rev-vdW-DF2 predicts that the band of the O-H stretch of OH bonded to Si (one mode per cell) at the reacting site before the step O-Ru(C5H5)* + HCOOH → O-Ru(O2CH)* + CpH (earlier: RuCp2 binds at O-H and loses Cp as CpH) on α-cristobalite SiO2(101) with 4.9 single silanols per nm² (1.6 nm² cell) (remark: not checked against measurements) has an out-of-plane IR intensity per cell of 2.8 km/mol.
r²SCAN+rVV10//rev-vdW-DF2 predicts that the reaction CH3CH* → CH2CH* + H* on Al/Cu-terminated η2-CuAl(001) (axes b < c < a) (remark: the same calculation in rev-vdW-DF2 missed its lab check) has an intrinsic activation energy of the surface step, from the adsorbed reactant of 1.19 eV.
HSE06 ΔSCF on r²SCAN+rVV10 geometries predicts that a surface Hf atom (bonded to 6 O, and to N of the adsorbate; 3.1 Å below the adsorbate-free surface's top heavy atom; one of 2 alike) beside intact adsorbed NH on non-crystalline HfO₂ carrying 6.7 OH per nm² of surface (coverage 0.84 per nm²) (remark: its lab check passed, but had no case like this; one small patch, and a learned potential made the glass; its calibration, in a metal, may not carry over; a bond of the surface opens; less sure for a transition metal in a compound) has a BE(Hf 4f7/2) relative to E_vac of the surface prior to adsorption (single-line experimental calibration) of 20.56 eV.
LAK on r²SCAN geometries predicts that GaAlAs2 (P-4m2) with S on 3.12% of the As sites (6.8×10²⁰ cm⁻³) (ordered alloy, periodic array of neutral dopants, at the undoped r2SCAN lattice, no spin-orbit coupling) (remark: not checked against measurements) has a v_doped/v_undoped (band velocity at the Fermi surface, supercell folding corrected) of 0.98, a spectral weight of the band crossing EF after unfolding of 89 %, a relative S weight in the band's Fermi-surface states of 3.7 % and a percentage contribution of the replaced atom to the undoped band at the Fermi level of 1.1 %.